formula, symmetry, case, functional, remark, result, observed
YZrSb, P4/nmm, -, SevenNet-0 (machine-learned potential), -, K_0 80 GPa, -
SrMg2Sn2, I4/mmm, -, GGA-PBEsol, without LO-TO splitting, maximum zone-center phonon frequency (no LO-TO splitting) 244 1/cm, -
SrSnP2O8, C2/m, -, G0W0+BSE, -, lowest direct exciton binding energy 1.216 eV; index of refraction at 589 nm (excitons included) 1.656, -
Au3VTe4, P-43m, same cell size and shape as Ag3VTe4, PET-MAD-S 1.6 (machine-learned potential), without LO-TO splitting, maximum zone-center phonon frequency (no LO-TO splitting) 246 1/cm, -
InSbSeTe2, C2/m, "ε_[010] = +1%, uniaxial", rVV10, -, longest Se bond length in the first coordination shell 3.279 Å; average lateral strain -0.375 %, -
ScSn2, Cmcm, -, DFT-LDA, without LO-TO splitting, maximum zone-center phonon frequency (no LO-TO splitting) 227 1/cm, -
KAlSbH, R3m, -, PET-OMat-S (machine-learned potential), -, minimum optical phonon frequency ω_min at the Γ point (imaginary modes negative) 76.85 1/cm, -
TiIrPtNi, Pmmm, -, GGA-PBEsol, -, transverse elastic wave velocity in the polycrystal 3.014 km s⁻¹; θ_D^el 420.5 K, -
Y2NbVO8, I-4, -, GGA-PBEsol, -, maximum zone-centre phonon frequency ω_max of the modelled cell 810.0 1/cm, -
NbIrNiZn, I-4m2, -, GGA-PBEsol, -, volume 13.7 Å3/atom, -
MnPtO3, R-3, -, mBEEF, doubtful: it includes the strain energy of another functional's geometry, formation energy -1.20 eV per atom, -
ZrSe2I2, C2/m, -, r2SCAN+D3(BJ)-ATM, -, formation energy -1.19 eV per atom, -
RhPtZnIn, Pmmm, -, BLYP, -, volume 16.9 Å3/atom, -
MoGeSi, Fdd2, -, r2SCAN+rVV10, -, volume 14.1 Å3/atom, -
GaN, R3m, -, HSE, -, calculated min. direct gap 3.081 eV, "GaN (wurtzite, P63mc): band gap = 3.4 eV (at Γ)"
marcasite FeS2, Pnnm, 8 GPa, r²SCAN, -, longest S bond length in the first coordination shell 2.214 Å; volume change -4.479 %, -
Mn2FeCoNi8, Fmmm, -, MEAM (force field), not the ground state, K_0 183 GPa, -
NaMgAsO4, I-4, -, GGA-PBEsol, doubtful, hole effective mass m_h* harmonically averaged over directions 7.512 m_e, -
Au5InP, P4/mmm, -, vdW-DF2, -, formation energy 0.09 eV per atom, -
CaCdAsH, P63mc, "ε_[11-20] = +1%, uniaxial", r2SCAN+D3(BJ), -, static ε_r 15.3, -
Mo3SnS7Te, P3m1, "ε_[1-100] = +1%, uniaxial", HSE06+D3(BJ), -, volume 18.5 Å3/atom, -
Ta2Nb2MoP5, P-6m2, -, PET-OMat-S (machine-learned potential), -, K_0 194 GPa, -
LiNi2Si, Fm-3m, -, r2SCAN-L, -, formation energy -0.45 eV per atom, -
Ti2NbC2, C2/c, -, PET-OMat-S (machine-learned potential), -, volume 12.7 Å3/atom, -